Simulation summary

Formula	Symmetry	System	Theory	Remark	Result
PtPd3Au2	P4/mmm, tetragonal	neutral Au vacancy (V_Au), 24-atom cell	GGA-PBEsol	-	electronic density of states near the Fermi level (within about 0.4 eV) 1.201 states/eV per atom
TiNbPd2Si2	Pmn2_1, orthorhombic	-	WC	doubtful: the average over energy may be far from the value at the Fermi level itself, and can even change the other way	electronic density of states near the Fermi level (within about 0.4 eV) 0.572 states/eV per atom
Hf2TiNi4Ge4	Immm, orthorhombic	neutral antisite Ni on the Ge sublattice (Ni_Ge) (9-fold site), 33-atom cell	DFT-LDA	-	electronic density of states near the Fermi level (within about 0.4 eV) 0.560 states/eV per atom
Heusler FeCo2Ga	-	Pb atom occupying a Ga lattice site (Pb_Ga), 1 in 8	r2SCAN meta-GGA	-	electronic density of states near the Fermi level (within about 0.4 eV) 0.438 states/eV per atom; spin polarisation near the Fermi level -17.42 %; total spin moment ms of the cell 41.96 μB; maximum atom-resolved spin moment 3.011 μB
Hf3Rh2In3	P31m, trigonal	neutral antisite Hf on the Rh sublattice (Hf_Rh), 48-atom cell	r2SCAN meta-GGA	-	electronic density of states near the Fermi level (within about 0.4 eV) 0.494 states/eV per atom
Li2MgIn	Fm-3m, cubic	Cu atom occupying a Li lattice site (Cu_Li), 1 in 16	HSE06 hybrid DFT	-	electronic density of states near the Fermi level (within about 0.4 eV) 0.246 states/eV per atom
CaAuAl2	Cmcm	Zn substituting for Al, 1 in 16	HSE06 hybrid DFT	-	electronic density of states near the Fermi level (within about 0.4 eV) 0.285 states/eV per atom
Ti4Co7Ge6	Im-3m, cubic	In atom occupying a Ge lattice site (In_Ge), 1 in 12	r2SCAN meta-GGA	-	electronic density of states near the Fermi level (within about 0.4 eV) 0.693 states/eV per atom
BaZn2Bi2	I4/mmm, tetragonal	-	HSE06 hybrid DFT	-	electronic density of states near the Fermi level (within about 0.4 eV) 0.225 states/eV per atom
rhombohedral Sb	R-3m, rhombohedral	Au on a lattice site (Au_Sb), 1.85% Au	r2SCAN meta-GGA	-	electronic density of states near the Fermi level (within about 0.4 eV) 0.233 states/eV per atom
Y2Ir3Si5	C2/c, monoclinic	Pb atom occupying a Si lattice site (Pb_Si) (site 1 of 3), 1 in 20	HSE06 hybrid DFT	-	electronic density of states near the Fermi level (within about 0.4 eV) 0.253 states/eV per atom
Ti6N2O	P-31m, trigonal	-	OFR2	-	electronic density of states near the Fermi level (within about 0.4 eV) 0.702 states/eV per atom